Q: What does r2SCAN shifted to the HSE06 gap give for K3Pr2PmO6 (C2/m, No. 12)?
A: The refractive index n for 589 nm light polarised normal to (001) is 1.81, the RI at 589 nm (along a) is 1.91 and the refractive index n along [010] at λ = 589 nm is 1.91.

Task: estimate the r²SCAN result for Ru2RhGa3 (P4/mmm, No. 123).
Answer: average Bader volume of Ru 16.1 Å^3, average Bader volume of Rh 16.4 Å^3 and average Bader volume of Ga 10.8 Å^3

Task: estimate the r2SCAN+U result for Rb2CuMgF6 (Pmmm, No. 47).
Answer: energy above hull (E_hull) 25 meV atom⁻¹ and density 4.58 g/cm^3

Task: estimate the r²SCAN result for Ru4RhGa5 (P4/mmm, No. 123).
Answer: unscreened Drude plasma energy 6.26 eV, minimum principal-axis bare plasma energy ħω_p,min 5.29 eV, lowest volume plasmon energy E_p 19.71 eV, solar-weighted absorptance of an optically thick sample 40 %, visible light transmittance of a 10 nm film 41 % and hyperbolic window width 0.00 eV